| compound | space group | system | method | remark | result | lab value |
|---|---|---|---|---|---|---|
| dissociation of adsorbed CH₃CH into CH₂CH* and H* on Si-terminated t-MoSi₂(112) (tetragonal) | - | - | harmonic transition-state theory on r²SCAN+rVV10//rev-vdW-DF2 | the same calculation in rev-vdW-DF2 missed its lab check on barriers | log₁₀ of the forward rate constant k_f (s⁻¹) at 200 °C 1.7; log₁₀ of the forward rate constant k_f (s⁻¹) at 300 °C 3.6; log₁₀ of the forward rate constant k_f (s⁻¹) at 400 °C 5.0; log10 of the reverse reaction rate per site in s⁻¹ at unit coverages and 300 °C 2.3 | - |
| cubic yttrium oxide | Ia3̄ | interstitial argon atom | HSE06 hybrid DFT | this charge state isn't settled | d_min(Ar–O), q = 0 2.56 Å; d_min(Ar–O), q = -1 2.53 Å; d_min(Ar–O), q = -2 2.52 Å | - |
| HfCl₄ adsorption complex on hydroxylated m-HfO₂(1̄11) (2.3 terminal OH/nm², 2.3 bridging OH/nm², 2.3 H₂O/nm²) | - | coverage 0.76 × 10¹⁴ cm⁻², molecular state | rev-vdW-DF2//r²SCAN+rVV10 | not checked against measurements; a bond of the surface opens | ΔE_ads (negative means binding) -2.27 eV | - |
| gaseous GaMe3(NCMe)⁺ | - | doublet, cation of: (acetonitrile)trimethylgallium | ωB97X-D3(BJ) | - | distance from the Ga centre to the nearest ligand C atom 1.939 Å; longest Ga(center)–C(ligand) distance 2.386 Å; interatomic distance d(Ga-N) 2.084 Å; narrowest C–Ga–C angle 99 degrees; maximum C–Ga–C valence angle 145 degrees; smallest carbon–gallium–nitrogen angle 94 degrees | - |
| reaction Rh(C2H4)2(Cp)* → Rh(cyclo[CCHCHCHCH])(C2H4)2* + H* on Rh(111) | - | - | RPBE//rev-vdW-DF2 | - | transition-state energy relative to the gas-phase reactant 0.84 eV | - |
| NH₂ adsorbed on F-precovered Mo(110) with 10.7 F atoms per nm² | - | supercell area of 1.12 nm² | rev-vdW-DF2 | this method missed its lab check on clean surfaces; the layer has a lower arrangement that the search missed | formation energy w.r.t. NH₃(g) + H₂(g) -1.16 eV; adsorption energy relative to that on the clean surface (positive = destabilized) 0.08 eV | - |
| gas-phase reaction InMe2(NEt2) → InMe2 + NEt2 | - | - | a collision-limit estimate on ωB97M-V//PBE0-D3(BJ) | not checked against measurements | log10 of an upper bound on the high-pressure rate constant in s⁻¹ at 200 °C -8.8; log10 of an upper bound on the high-pressure rate constant in s⁻¹ at 300 °C -3.8; log10 of an upper bound on the high-pressure rate constant in s⁻¹ at 400 °C -0.3 | - |
| ScF3 | R-3c | - | rev-vdW-DF2 | not checked against measurements; has imaginary modes | E_f -4.06 eV/atom | ScF3 (Pm-3m): formation enthalpy -1629.2 kJ/mol, or -4.2214 eV/atom (298 K) |
| reaction CoOCl₂(g) + e⁻ → CoOCl⁺(g) + Cl(g) + 2e⁻ | - | - | r²SCAN-D4//ωB97X-D3(BJ) | not checked against measurements; a ground state's spin is unsure | reaction threshold energy from thermochemistry at 0 K 12.98 eV | - |
| dissociation of adsorbed SiF₂I₂ into SiFI₂* and F* on Si-terminated t-WSi₂(112) (tetragonal) | - | - | r²SCAN+rVV10//rev-vdW-DF2 | not checked against measurements; the surface itself rearranges | surface reaction energy ΔE, each adsorbate in its own cell -1.59 eV | - |
| A15 GeMo₃ | Pm3̄n | r2SCAN lattice parameters and atomic positions | PBEsol + Boltzmann transport with a constant mean free path | the same calculation in r2SCAN missed its lab check; the mean Hall coefficient's sign depends on the scattering that is assumed | low-field Hall coefficient R_0 at T = 295 K -0.570 ×10⁻¹⁰ m³/C | - |
| the reaction Co(CH2CHCH2)* → Co* + CH2CHCH2* on Co/Si-terminated CoSi(100) precovered with 15.4 Si per nm² | - | 1.17 nm² cell | harmonic transition-state theory on RPBE//rev-vdW-DF2 | the surface itself rearranges; the layer rearranges into a higher form than its reference, and a lower one may exist | log₁₀ of the forward rate constant k_f (s⁻¹) at 200 °C 4.3; log₁₀ of the forward rate constant k_f (s⁻¹) at 300 °C 5.9; log₁₀ of the forward rate constant k_f (s⁻¹) at 400 °C 7.0; log10 of the reverse reaction rate per site in s⁻¹ at unit coverages and 300 °C 0.4 | - |
| amorphous multicomponent oxide with In, Ga and Zn cations in a mole ratio of 2:3:1 | - | O atom (neighbours Zn at 1.97 Å (which has 4 O), Zn at 2.05 Å (6 O), In at 2.08 Å (6 O), In at 2.09 Å (5 O)), no defects, quench #1 | r2SCAN meta-GGA | not checked against measurements; a learned potential made the glass | ΔE_B(O 1s, initial state) with respect to the pristine-film O average -0.49 eV | - |
| the transition state of the gas-phase silylation Ir(EtCp)(chd) + SiH4 → Ir(SiH3)(chd) + EtCpH | - | singlet path; EtCpH: 1-ethylcyclopentadiene, chd: 1,3-cyclohexadiene | ωB97X-D3(BJ) | - | abs(ν_imag) 728 cm-1; bond length d_Ir–H of the additional bond between the two reacting species 1.66 Å; Mayer bond order of the extra iridium–hydrogen bond connecting the two reactant fragments 0.54; net Hirshfeld charge on the first reactant moiety 0.14 e | - |
| gas-phase SiFClBrI fragmenting into SiFClI and atomic bromine | - | - | r²SCAN-D4//ωB97X-D3(BJ) | not checked against measurements | bond dissociation energy at 0 K 3.82 eV | - |
| reaction Ir(C2H4)2Cp(g) + AlI3(g) + 1/2 H2(g) → IrAl(s) + CpH(g) + 2 C2H4(g) + 3/2 I2(g) | - | - | r²SCAN+rVV10//rev-vdW-DF2 | this method missed its lab check, putting depositions too far uphill | reaction energy (electronic) 1.00 eV; Δ_rG at 200 °C, p_i = 1 bar for every gas -0.44 eV; Δ_rG at 300 °C, p_i = 1 bar for every gas -0.73 eV; Δ_rG at 400 °C, p_i = 1 bar for every gas -1.01 eV | - |
| initially bare Si(100), with buckled dimers (p(2×2)), after adding 10.2 Cl per nm² | - | one impact of a neutral 25 eV Ar atom, incident along the normal, aimed at a point 0.1 Å from the highest atom, which is Cl, on a line that passes 0.10 Å from Cl 1.0 Å above the top and 1.68 Å from Si at the top, slab at 0 K | r²SCAN molecular dynamics | not checked against measurements; a longer run might end differently; one trajectory, not a mean | number of the slab's bonds left broken (between the atoms that remain, after relaxing) 2; number of new bonds in the slab (between the atoms that remain, after relaxing) 2 | - |
| N adatoms on the Si-terminated (011) surface of MnP-type RhSi (axes b < a < c) | - | supercell area of 1.58 nm² | optB88-vdW//rev-vdW-DF2 | not checked against measurements; the surface itself rearranges; lies above a mixture of thinner and denser layers in rev-vdW-DF2 | ΔE_f per adsorbate at 2.5 nm^-2 vs. N₂(g), mean 0.54 eV; ΔE_f per adsorbate at 5.1 nm^-2 vs. N₂(g), mean 0.52 eV | - |
| Cp adsorbed on Si-terminated PtSi(011) (axes b < a < c) | - | - | rev-vdW-DF2 | - | shortest C-Si distance (adsorbate C, surface Si) 1.94 Å; shortest C-Pt distance (adsorbate C, surface Pt) 2.28 Å; longest carbon-carbon bond length in the adsorbate 1.54 Å | - |
| SiClF(a) → SiF(a) + Cl(a) on the Si-terminated (101̄2) face of TaSi₂ | - | - | RPBE//rev-vdW-DF2 | the saddle is mainly another motion than the bond's breaking | forward barrier E_a,fwd, referenced to the adsorbed reactant 0.32 eV | - |
| MoF4 adsorbed on Si-terminated Mo5Si3(110) | - | - | optB88-vdW//rev-vdW-DF2 | the same calculation in rev-vdW-DF2 missed its lab check | binding energy to the surface (negative if bound) -2.64 eV; formation energy w.r.t. Mo(s) + HF(g) + H₂(g) -2.66 eV | - |
| amorphous Al2O3 between Ru(0001) electrodes | - | O atom (bonded to 3 Al at 1.78 to 1.97 Å and 1 Ru at 2.22 Å; 2.2 Å into the amorphous Al2O3 from the electrode's outer plane) in a stack | PBEsol ΔSCF on r²SCAN geometries | atoms' shifts narrowly missed their lab check; one small model of the interface; the stack has a lower, rebuilt form; the oxide's binding energies are probably too high | Fermi-level-referenced O 1s binding energy (calibrated with one measured line) 531.21 eV | - |
| Bi/Ir(111) (single adatom) | - | - | r²SCAN+rVV10 | this method missed its lab check on barriers | lowest hopping diffusion barrier 0.266 eV | - |
| gaseous Si2H5⁺ | - | singlet, cation of: disilanyl radical | ωB97X-D3(BJ) | - | ZPE correction 1.096 eV; ω_min (harmonic) 47 cm-1; highest ν_harm 2334 cm-1 | - |
| adsorbate-free MgO(100) | - | reaction Mg* + WCl6(g) → [1 W in Mg's place, with 4 Cl adsorbed]* + MgCl2(g) at a top Mg atom (originally bonded to 5 O), 1.41 nm² supercell | HSE06-D3(BJ)//r²SCAN+rVV10 | not checked against measurements | reaction energy of the conversion -2.49 eV | - |
| reaction BC* → B* + C* on Ni/Si-terminated NiSi(111) | - | - | RPBE//rev-vdW-DF2 | not checked against measurements; the surface itself rearranges | surface reaction energy ΔE, each adsorbate in its own cell 0.03 eV | - |
| decomposition of adsorbed CHCC to adsorbed CH and adsorbed C2 on the W(110) surface | - | - | harmonic transition-state theory on r²SCAN+rVV10//rev-vdW-DF2 | the same calculation in rev-vdW-DF2 missed its lab check on barriers | log₁₀ of the forward rate constant k_f (s⁻¹) at 200 °C 9.8; log₁₀ of the forward rate constant k_f (s⁻¹) at 300 °C 10.4; log₁₀ of the forward rate constant k_f (s⁻¹) at 400 °C 10.8; log10 of the reverse reaction rate per site in s⁻¹ at unit coverages and 300 °C -2.6 | - |
| zinc-blende Si₀.₅Ge₀.₅ | - | defect pair of the silicon vacancy and substitutional gallium on the silicon site, ordered alloy, total magnetic moment 0 μB for q = -1 and 1 μB for q = -2 | r2SCAN meta-GGA | the same atoms are lower as another defect; the spin is unsure; the pair isn't bound at some charges; such values missed their lab check | spectral width of the emission at T = 0 K (e⁻ capture, initial q = -1) 0.08 eV; photoluminescence linewidth at 0 K for recombination of a valence-band hole with the defect in charge state -2 0.06 eV | - |
| gas-phase dissociative electron attachment e⁻ + SiI(OMe)2 → SiI(OMe)⁻ + OCH3 | - | - | r²SCAN-D4//ωB97X-D3(BJ) | not checked against measurements | reaction threshold energy from thermochemistry at 0 K 2.02 eV | - |
| a-SiC:H with 42 at.% H (modeled as Si₄₀C₄₄H₆₀) | - | reaction Si-H + HCl → Si-Cl + H2 of one molecule with one Si-H bond, one typical site, r(Si–H) = 1.51 Å, CN of attacked Si = 1 H + 3 C, CN of leaving H = 1 Si | r²SCAN+rVV10 | this method missed its lab check on reaction energies; the glass is a bond-switching model | Δ_rG at 25 °C and gas partial pressures of 1 bar each, with the by-product released as a gas -0.18 eV; Δ_rG at 400 °C and gas partial pressures of 1 bar each, with the by-product released as a gas -0.07 eV; Δ_rG at 900 °C and gas partial pressures of 1 bar each, with the by-product released as a gas 0.04 eV | - |
| bare amorphous InGaZnO4 | - | C atom (in C2H5; bonded to 2 H and C, and to In of the surface) of reacted InEt3 (split into C4H10In (on O) and C2H5 (on In)), coverage 0.86 per nm² | r²SCAN+rVV10 | one small patch, and a learned potential made the glass; other products may be lower | C–H bond length 1.09 Å; C-C bond distance 1.53 Å; d(C–In_surf) 2.18 Å; height z (z = 0 at the top heavy atom of the adsorbate-free surface) 0.8 Å | - |
| reaction Ru(C2H5)Cp(CO)* → Ru(C2H5)(Cp)* + CO* on Ru(10-11) | - | - | optB88-vdW//rev-vdW-DF2 | the same calculation in rev-vdW-DF2 missed its lab check; a bond is so stretched that an adsorbate may be little more than its pieces; the barrier may be far too high, as the path may not begin at the reactant's lowest pose; the path may not begin at the reactant's pose | forward barrier E_a,fwd, referenced to the adsorbed reactant 0.74 eV | - |